formula & space group & case & functional & remark & result \\
\hline
GaInO$_4$Zn & R3m, rhombohedral & lithium interstitial, modeled as ordered, 1 x 10^20 defects per cm^3 of charge +1, ignoring phonon scattering by free carriers, mean over all directions & PBEsol (partly with r2SCAN force constants) + T-matrix and Boltzmann transport & the same calculation in r2SCAN missed its lab check on dopants that give free carriers; the defect's scattering is probably a little low; the real, disordered material conducts heat much less well & lattice thermal conductivity at 300 K (free paths limited by boundaries to 20 nm) 4.88 W/(m K); lattice thermal conductivity at 300 K (free paths limited by boundaries to 100 nm) 8.35 W/(m K); lattice thermal conductivity at 300 K (free paths limited by boundaries to 1000 nm) 14.3 W/(m K) \\
4H-SiC & P63mc & Pb on C's site, 4H polytype, hexagonal (h) C site, neutral, 1e20 defects/cm³, averaged over directions & PBEsol (partly with r2SCAN force constants) + T-matrix and Boltzmann transport & the same calculation in r2SCAN missed its lab check; from a small supercell, whose images affect the defect strongly & lattice thermal conductivity at 300 K (free paths limited by boundaries to 20 nm) 23.6 W/(m K); lattice thermal conductivity at 300 K (free paths limited by boundaries to 100 nm) 48.7 W/(m K); lattice thermal conductivity at 300 K (free paths limited by boundaries to 1000 nm) 75.2 W/(m K) \\
monoclinic Ga$_2$O$_3$ & - & nitrogen at the oxygen position, threefold-coordinated O site with two tetrahedral Ga neighbors, +1 charge state, N displaced off-site, free-carrier scattering neglected, defect concentration 1×10²⁰ cm⁻³, lattice parameters b < c < a & r2SCAN + T-matrix and Boltzmann transport & this method missed its lab check on dopants that give free carriers; the defect's scattering is probably a little low & lattice thermal conductivity at 300 K (along a) 13.2 W/(m K); lattice thermal conductivity at 300 K (along b) 20.4 W/(m K); lattice thermal conductivity at 300 K (perpendicular to a and b) 16.7 W/(m K) \\
diamond cubic Si & - & substitutional tin impurity, neutral point defects, number density 1·10²⁰ cm⁻³ & r2SCAN + T-matrix and Boltzmann transport & this method missed its lab check & lattice thermal conductivity at 300 K (with only the defect's mass change) 76.5 W/(m K); lattice thermal conductivity at 300 K (with only the defect's force-constant change) 146 W/(m K) \\
C & Fd-3m & N on C's site, charge -1, no free-carrier scattering, 1e20 defects/cm³ & r2SCAN + T-matrix and Boltzmann transport & this method missed its lab check on dopants that give free carriers & lattice thermal conductivity at 300 K (free paths limited by boundaries to 20 nm) 66.7 W/(m K); lattice thermal conductivity at 300 K (free paths limited by boundaries to 100 nm) 197 W/(m K); lattice thermal conductivity at 300 K (free paths limited by boundaries to 1000 nm) 461 W/(m K) \\
cubic BAs & F-43m & C on B's site, neutral, 1 unpaired electron, 1e20 defects/cm³ & HSE06 (partly with r2SCAN force constants) + T-matrix and Boltzmann transport & the same calculation in r2SCAN missed its lab check; leaves out scattering by the defect's spin or reorientation; rough, as its electronic state depends on the k-points; the force constants are rough & lattice thermal conductivity at 300 K (with only the defect's mass change) 1620 W/(m K); lattice thermal conductivity at 300 K (with only the defect's force-constant change) 258 W/(m K) \\
zinc-blende GeSi & - & tantalum at the germanium position, ordered configuration, -1 charge state, 2 unpaired spins, carrier scattering excluded, defect density 1e20 cm⁻³ & PBEsol (partly with r2SCAN force constants) + T-matrix and Boltzmann transport & the same calculation in r2SCAN missed its lab check on dopants that give free carriers; leaves out scattering by the defect's spin or reorientation; from a small supercell, whose images affect the defect strongly; the real, disordered material conducts heat much less well & lattice thermal conductivity at 300 K (free paths limited by boundaries to 20 nm) 6.52 W/(m K); lattice thermal conductivity at 300 K (free paths limited by boundaries to 100 nm) 12.0 W/(m K); lattice thermal conductivity at 300 K (free paths limited by boundaries to 1000 nm) 19.4 W/(m K) \\
zinc-blende InP & - & boron at the indium position, neutral point defects, number density 1·10²⁰ cm⁻³ & PBEsol (partly with r2SCAN force constants) + T-matrix and Boltzmann transport & the same calculation in r2SCAN missed its lab check & lattice thermal conductivity at 300 K (with only the defect's mass change) 28.7 W/(m K); lattice thermal conductivity at 300 K (with only the defect's force-constant change) 26.2 W/(m K) \\
argutite (GeO$_2$) & - & carbon at the oxygen position, charge state 0, defect concentration 1×10²⁰ cm⁻³, orientational average & HSE06 (partly with r2SCAN force constants) + T-matrix and Boltzmann transport & the same calculation in r2SCAN missed its lab check; the change in the bonds probably reaches beyond the atoms calculated & lattice thermal conductivity at 300 K (with only the defect's mass change) 52.3 W/(m K); lattice thermal conductivity at 300 K (with only the defect's force-constant change) 45.9 W/(m K) \\
MgO & Fm-3m, cubic & phosphorus interstitial, q = +3, no scattering by free electrons or holes & PBEsol (partly with r2SCAN force constants) + T-matrix and Boltzmann transport & the same calculation in r2SCAN missed its lab check on dopants that give free carriers; the defect's scattering is probably a little low & lattice thermal conductivity at 300 K (1e17 defects/cm³) 54.2 W/(m K); lattice thermal conductivity at 300 K (1e18 defects/cm³) 53.6 W/(m K); lattice thermal conductivity at 300 K (1e19 defects/cm³) 49.0 W/(m K); lattice thermal conductivity at 300 K (1e20 defects/cm³) 30.0 W/(m K); lattice thermal conductivity at 300 K (1e21 defects/cm³) 11.5 W/(m K) \\
α-Al2O3 & R-3c & vacancy on O's site, neutral, 1e20 defects/cm³ & HSE06 (partly with r2SCAN force constants) + T-matrix and Boltzmann transport & the same calculation in r2SCAN missed its lab check; a lower structure may have been missed; this charge state may not be the stable one & lattice thermal conductivity at 300 K (perpendicular to c) 33.1 W/(m K); lattice thermal conductivity at 300 K (along c) 34.6 W/(m K) \\
monoclinic O$_2$Zr & - & oxygen vacancies, threefold-coordinated O site, +2 charge state, free-carrier scattering neglected, directionally averaged & r2SCAN + T-matrix and Boltzmann transport & this method missed its lab check on dopants that give free carriers; the defect's scattering is probably a little low; the host's anharmonic force constants fit less well than usual; a lower structure may have been missed; this charge state may not be the stable one & lattice thermal conductivity at 300 K (1e17 defects/cm³) 10.8 W/(m K); lattice thermal conductivity at 300 K (1e18 defects/cm³) 10.7 W/(m K); lattice thermal conductivity at 300 K (1e19 defects/cm³) 10.5 W/(m K); lattice thermal conductivity at 300 K (1e20 defects/cm³) 9.04 W/(m K); lattice thermal conductivity at 300 K (1e21 defects/cm³) 5.18 W/(m K) \\